1. PbZnSeTe (P3m1, no. 156): PBEsol volume 32 Å³/atom
2. HgZnSTe (R3m, no. 160), uniaxially strained by +1% along [112̄0]: PBE volume 28 Å³/atom